Computed values

Compound & Theory & Remark & Result \\
\hline
bcc Nb (110)/hexagonal BaAgP (11-20) interface & r²SCAN+rVV10 with HSE06 band edges & this method failed a lab check: a barrier's change between two metals on one substrate & n-type Schottky barrier 0.13 eV; p-type Schottky barrier 0.60 eV \\
Mo (110)/HfO2 (001) (baddeleyite structure) & r²SCAN+rVV10 & - & separation between the metal and substrate slabs 1.51 Å \\
a-Ga0.8Zr0.2O0.97N0.42/4H-SiC gate stack & DFT-r2SCAN & a learned potential made the glass & insulator density 5.062 g/cm3; high-frequency dielectric constant of the insulator 4.237 \\
C49-TiSi2–CdZnTe2 (001) interface & r²SCAN with HSE06 band edges & this method failed a lab check: a barrier's change between two contacts on one III–V crystal; this method failed a lab check: a barrier's change between two nitrides or other such compounds on Si or Ge & n-type Schottky barrier 0.80 eV; p-type Schottky barrier 0.68 eV \\
monoclinic SrAl4O7 (001)/orthorhombic Rb2ZnCl4 (010) junction & r²SCAN+rVV10 & - & work of separation per unit area 0.66 J m⁻²; minimum interfacial distance 1.95 Å; interface dipole barrier 0.26 eV \\
tetragonal MnAl (001)/chalcopyrite ZnSnSb2 (100) junction & r²SCAN+rVV10 & this method failed a lab check: work of separation & work of separation per unit area 1.78 J m⁻² \\
amorphous SiO2/largely crystalline HfO2 with an oxide layer of 50% Ac and 50% Zr & r²SCAN with HSE06's opening & a learned potential made the glass & calculated slab Eg 4.948 eV \\
orthorhombic AlGaN2 (100) [wurtzite (11-20)]/cubic MgAl2O4 (111) junction & r²SCAN+rVV10 with HSE06 band edges & - & valence band offset of AlGaN2 with respect to MgAl2O4 0.68 eV; conduction band offset of AlGaN2 with respect to MgAl2O4 -2.20 eV \\
orthorhombic Ca2Si (100)/rhombohedral B (10-11) junction & r²SCAN+rVV10 with HSE06 band edges & - & valence band offset of Ca2Si with respect to B 0.62 eV; conduction band offset of Ca2Si with respect to B -0.75 eV \\
Fm-3m ZrN(100) on P42/mnm MgF2(100) & r²SCAN+rVV10 with HSE06 band edges & this method failed a lab check: a barrier's change between two metals on one substrate & n-type Schottky barrier 1.49 eV; p-type Schottky barrier 8.14 eV \\
I4122 CdAs2(100) on P63/mmc BN(0001) & r²SCAN+rVV10 & - & work of separation per unit area 0.23 J m⁻²; minimum interfacial distance 3.22 Å; interface dipole barrier 1.00 eV \\
chalcopyrite CuInTe2 (110)/cubic GaSb (110) junction & r²SCAN+rVV10 & - & work of separation per unit interface area 1.12 J m⁻²; minimum distance across the interface 2.51 Å; interface dipole potential step 0.02 eV \\
R-3m Al4C3(0001) on P63/mmc MoS2(0001) & r²SCAN+rVV10 with HSE06 band edges & - & valence band offset of Al4C3 with respect to MoS2 0.79 eV; conduction band offset of Al4C3 with respect to MoS2 1.49 eV \\
rhombohedral BaGeF6 (01-12)/orthorhombic P2O5 (100) junction & r²SCAN+rVV10 with HSE06 band edges & - & valence band offset of BaGeF6 with respect to P2O5 0.22 eV; conduction band offset of BaGeF6 with respect to P2O5 1.17 eV \\
Hf3Si2 on Ga2AsP(110) & r²SCAN with HSE06 band edges & this method failed a lab check: a barrier's change between two contacts on one III–V crystal; this method failed a lab check: a barrier's change between two nitrides or other such compounds on Si or Ge & n-type Schottky barrier 0.91 eV; p-type Schottky barrier 0.90 eV \\
hexagonal Co (0001)/hexagonal GaN (0001)A junction & r²SCAN+rVV10 & - & minimum interfacial distance 1.79 Å; interface dipole barrier -0.55 eV \\